Computed values

1. Cd2SeTe (R-3m, no. 166): DFT (LDA) ΔH_f -0.34 eV atom⁻¹
2. Ni2Pr3Si7 (Amm2, no. 38): DFT-PBE ΔH_f -0.63 eV atom⁻¹
3. TiBr3, isolated sheet: DFT (r2SCAN) ΔH_f -1.57 eV atom⁻¹
4. Cu3Au-type Ir3V: SevenNet-l3i5 (machine-learned potential) ΔH_f -0.46 eV atom⁻¹
5. LaLuO3 (P-3m1): DFT-PBE ΔH_f -3.46 eV atom⁻¹
6. W3Ti2NbN6 (P3m1, no. 156): LAK (remark: doubtful: it includes the strain energy of another functional's geometry) ΔH_f -0.75 eV atom⁻¹
7. NbPbCaLiO6 (F-43m, no. 216): DFT-PBEsol ΔH_f -2.04 eV atom⁻¹
8. Ru2NbTi (P4/mmm, no. 123): DFT-PBE ΔH_f -0.46 eV atom⁻¹
9. TiZrN2 (C2/m, no. 12): DFT (r2SCAN) (remark: doubtful: it includes the strain energy of another functional's geometry) ΔH_f -1.91 eV atom⁻¹
10. Sn2MoS3Se3 (Cm, no. 8): r2SCAN+rVV10 ΔH_f -0.48 eV atom⁻¹
11. HfSiCSn (Pmm2): MACE-MPA-0 (machine-learned potential) ΔH_f 0.29 eV atom⁻¹
12. Sr2PH (P4/mmm): DFT-PBE ΔH_f -0.82 eV atom⁻¹
13. Bi4SbO4Br (C2/m, no. 12): MACE-MPA-0 (machine-learned potential) ΔH_f -1.01 eV atom⁻¹
14. GaIn3O6 (Cm): MACE-MPA-0 (machine-learned potential) ΔH_f -1.70 eV atom⁻¹
15. CuGeO2 (P4/nmm, no. 129): DFT (LDA) ΔH_f -0.90 eV atom⁻¹
16. GeSiO4 (I-4): DFT-PBEsol ΔH_f -2.28 eV atom⁻¹